Compound	Space group	Case	Method	Remark	Result
monoclinic HfO2	P21/c	B interstitial, net spin moment: 0 μB for charge +3, 1 μB for charge +2, metastable defect configuration for charge +2	DD-r2SCAN	one charge is never the lowest (negative U)	(+2/+3) defect level above the top of the valence band 5.51 eV; (+2/+3) defect level below the bottom of the conduction band 1.07 eV
beta-Si3N4	-	Zr incorporated on the Si sublattice	DD-RSH-CAM	less sure for a partly filled d or f shell	acceptor ionization energy (-1/0) 5.16 eV; (-1/0) defect level below the bottom of the conduction band 1.73 eV; (-2/-1) defect level above the top of the valence band 5.85 eV; (-2/-1) defect level below the bottom of the conduction band 1.03 eV
sinoite (Si2ON2)	-	H interstitial	DD-RSH-CAM	a lower state may be missing; the host's gap may be too wide; this method missed its lab check	(-1/+1) defect level above the top of the valence band 4.86 eV; (-1/+1) defect level below the bottom of the conduction band 3.25 eV
CuAu-type GaInAs2	-	Tc incorporated on the Ga sublattice, M_tot = 1 μ_B at q = +1, M_tot = 0 μ_B at q = 0	HSE06	-	(0/+1) defect level above the top of the valence band 0.26 eV; donor ionization energy (0/+1) 0.37 eV
a-InGaZnO4:O_i	-	at a site where it rests at charge 0 as a peroxide ion, with O bonded to In at 2.15 Å, Ga at 2.20 Å, In at 2.30 Å, and O bonded to Ga at 1.95 Å, Zn at 2.13 Å	HSE06	a learned potential made the glass; not checked against measurements, and a related check on crystals missed; one site in one model; includes a lasting rearrangement of the glass	(-2/0) defect level above the top of the valence band 1.69 eV
ZrHfO4	P21	Na incorporated on the Zr sublattice, ordered alloy	r2SCAN with HSE06 band edges + a polaron self-interaction correction	a charge may not be stable; the host's gap may be too narrow; the carriers probably lie mostly on the host's atoms	(-2/-1) defect level above the top of the valence band 1.31 eV; (-2/-1) defect level below the bottom of the conduction band 4.39 eV; (-3/-2) defect level above the top of the valence band 1.40 eV; (-3/-2) defect level below the bottom of the conduction band 4.31 eV
4H-SiC	-	H interstitial next to O incorporated on the C sublattice, most stable configuration of each charge state	DD-r2SCAN	the pair may not be bound; not checked against measurements	(+1/+3) defect level above the top of the valence band 0.46 eV; d(ET − EV)/dp, +3/+1 level 7 meV/GPa; d[EC − ε(+3/+1)]/dP -4 meV/GPa
an adatom of Al on free-standing monolayer 1T-SnSe2	-	-	r2SCAN+rVV10 + spin-orbit coupling	a shallow level, mostly set by the cell's size; depends on the cell's size; such values missed their lab check	(0/+1) defect level above the top of the valence band 0.73 eV; donor ionization energy (0/+1) 0.34 eV; (+1/0) charge transition level relative to the vacuum level -5.56 eV
tetragonal PbTiO3	P4mm	In on Pb's site	DD-RSH-CAM	this method missed its lab check	(-1/+1) defect level above the top of the valence band 2.33 eV; (-1/+1) defect level below the bottom of the conduction band 1.55 eV
monoclinic ZrO2	P21/c	P on O's site, on the 4e site with 3 Zr + 1 O neighbours at a mean 2.21 Å	HSE06	the host's gap may be too narrow; not checked against measurements	(+1/+3) defect level above the top of the valence band 3.03 eV; (+1/+3) defect level below the bottom of the conduction band 2.24 eV; (-1/+1) defect level above the top of the valence band 3.54 eV; (-1/+1) defect level below the bottom of the conduction band 1.73 eV
ferroelectric NbLiO3	-	Cl interstitial	r2SCAN with HSE06 band edges	a lower state may be missing; the guest may have taken a host atom's site; the host's gap is unsure	(+1/+3) defect level above the top of the valence band 1.97 eV; (+1/+3) defect level below the bottom of the conduction band 3.06 eV; (-1/+1) defect level above the top of the valence band 2.78 eV; (-1/+1) defect level below the bottom of the conduction band 2.25 eV
quartz (SiO2)	P3221	O vacancy next to S incorporated on the O sublattice, net spin moment: 1 μB for charge -1, 0 μB for charge -2, metastable defect configuration for charge -1	DD-r2SCAN	the same atoms are lower as another defect; it has rearranged away from the named sites	(-2/-1) defect level above the top of the valence band 9.01 eV; (-2/-1) defect level below the bottom of the conduction band 1.57 eV
alpha-Al2O3	R-3c	Br on O's site, net spin 0 μB at charge +5 and 1 μB at charge +4	HISS	it has rearranged away from the named sites; one charge is never the lowest (negative U); an unsure charge correction; this method missed its lab check	(+4/+5) defect level above the top of the valence band 1.79 eV; (+4/+5) defect level below the bottom of the conduction band 7.65 eV
rutile TiO2	P42/mnm	Sc incorporated on the Ti sublattice	HSE06	less sure for a partly filled d or f shell; the host's gap is unsure; not checked against measurements	(-1/+1) defect level above the top of the valence band 0.34 eV; (-1/+1) defect level below the bottom of the conduction band 3.07 eV
substitutional defect Zr_W in an unsupported 2H-WTe2 sheet one monolayer thick	-	-	dielectric-dependent range-separated hybrid r2SCAN	such values missed their lab check	(0/+1) defect level above the top of the valence band 0.12 eV; donor ionization energy (0/+1) 1.78 eV; (+1/0) charge transition level relative to the vacuum level -5.08 eV; acceptor ionization energy (-1/0) 0.75 eV; (-1/0) defect level below the bottom of the conduction band 1.15 eV; (0/-1) charge transition level relative to the vacuum level -4.45 eV
substitutional defect Ag_W in an unsupported 2H-WSe2 sheet one monolayer thick	-	-	r2SCAN+rVV10 + spin-orbit coupling	such values missed their lab check	(0/+1) defect level above the top of the valence band -0.04 eV; donor ionization energy (0/+1) 1.45 eV; (+1/0) charge transition level relative to the vacuum level -5.13 eV; acceptor ionization energy (-1/0) 0.80 eV; (-1/0) defect level below the bottom of the conduction band 0.61 eV; (0/-1) charge transition level relative to the vacuum level -4.29 eV